When B on Si's site next to interstitial Mn in diamond cubic Si (space group Fd-3m) (charge +1, spin 5/2, about C3v symmetry, nucleus: Si with 1 B at 2.18 Å, 3 Si at 2.37 to 2.48 Å and 1 Mn at 2.60 Å, 2.6 Å from the atom with the most spin, mean of 3 alike) is calculated with r²SCAN on HSE06 geometries, the net spin on the atom (in its Voronoi cell) is 0.053 electrons.
We ran PBEsol on HSE06 geometries on the v_C–Mg_Si pair in 4H-SiC (4H polytype, charge -1, spin 1/2, on the hexagonal site of C and the quasi-cubic site of Si, about Cs symmetry, nucleus: Si with 4 C at 1.88 to 1.89 Å, 3.03 Å from the atom with the most spin, mean of 2 alike) and found that its net spin on the atom (in its Voronoi cell) is 0.018 electrons.